Calculated properties

| formula | theory | grain boundary excess volume [Å] | GB resistance-area product (RA) [fΩ m²] |
|---|---|---|---|
| Ru (10-13) GB with S segregated to interstitial site 1 and O to interstitial site 3 | r2SCAN | 0.965 | 0.722 |
| Σ17(410) grain boundary in Cu with C in hole 1 and O in hole 3 and C for its roomy atom | r2SCAN | 1.17 | 1.002 |
| W Σ11(332) GB + B_i (site 2) + O_i (site 3) + P_W (loose site) | r2SCAN | 1.22 | 1.754 |
| Σ5(310) grain boundary in Mo with C in hole 1 and C in hole 3 and S for its roomy atom, in a 3-fold cell | r2SCAN | 0.725 | 1.098 |
| C-decorated Ru (11-24) grain boundary (interstitial sites 2 and 3 occupied) | r2SCAN | 0.728 | 0.723 |
| Σ13(510) grain boundary in molybdenum with sulfur segregated to interstitial site 3 | r2SCAN | 0.561 | 0.971 |
| (10-11) grain boundary in Ru with interstitial O at site 1 and substitutional O at the loose site | r2SCAN | 1.47 | 1.292 |
| Co Σ5(310) GB with interstitial P (site 2) and substitutional N (large-volume site) | r2SCAN | 1.13 | 1.390 |
| Ru (11-23) GB with S and Cl co-segregated to interstice 2 and the compressed substitutional site respectively | r2SCAN | 1.23 | 1.023 |
| Ru (20-21) GB with O segregated to interstice 1, C to the expanded substitutional site and S to the compressed substitutional site | r2SCAN | 1.50 | 1.019 |
| Σ3(111) grain boundary in W with P at interstitial site 1 | r2SCAN | 0.836 | 1.896 |
| Σ3(112) grain boundary in Cu with S at interstitial site 1 | r2SCAN | 1.11 | 0.674 |